Computed values

near-interfacial V_O in an amorphous ZrO2/SiO2 bilayer, both layers amorphous, 4.1 Å into the amorphous SiO2 from interface 2, at a site bonded to 2 Si; HSE06 (remark: one site in one model; a metastable level; this method missed its lab check); thermodynamic charge-state transition energy (+1/0) measured from the valence band top of amorphous ZrO2 1.30 eV; E_CBM(a-ZrO2) − ε(+1/0) 3.76 eV; thermodynamic charge-state transition energy (+1/0) measured from the valence band top of amorphous SiO2 1.80 eV; E_CBM(a-SiO2) − ε(+1/0) 5.67 eV
O vacancy with added N near the amorphous ZrO2/amorphous Al2O3 interface, 0.1 Å into the amorphous Al2O3 from interface 1; HISS (remark: one site in one model; the defect moves or rebonds away from this site; an unsure charge correction; its depth differs with its charge; the same calculation in HSE06 missed its lab check); thermodynamic charge-state transition energy (+5/+1) measured from the valence band top of amorphous ZrO2 2.41 eV